- orthorhombic Al4GaNP4 (Imm2, orthorhombic), uniaxially strained by +1% along [001]: GFN1-xTB (tight binding) elastic strain energy 0.413 meV per atom, uniaxial stress (tension positive) 0.672 GPa
- orthorhombic Cd4Sn3S7 (Imm2, orthorhombic): PET-OMAD-S (machine-learned potential) heat of formation -0.50 eV/atom
- tetragonal HfTe (P4/nmm, tetragonal), biaxially strained by +2.4% in the (001) plane: rSCAN N(E) within ~0.2 eV of EF 0.550 states/eV per atom, mean carrier speed at the Fermi energy 3.248 10⁵ m/s
- orthorhombic Zr3Mn2Cu (Cmmm, orthorhombic): PET-OMat-S (machine-learned potential) (remark: without LO-TO splitting) maximum zone-center phonon frequency (no LO-TO splitting) 209 1/cm
- rhombohedral TiNb2Ru4Al (R-3m, rhombohedral): MS-PBEl average volume per atom 14.8 Å^3/atom
- VFeCoPd (Pmmm): DFT-PBEsol (remark: doubtful) bulk modulus B 215 GPa
- NaGeBiTe3 (P3m1): optB88-vdW conduction-band effective mass 0.17 m_0
- Mg2SnSiAs4 (I-4), +2% biaxial strain in the (100) plane: GLLB-SC conduction-band effective mass 0.13 m_0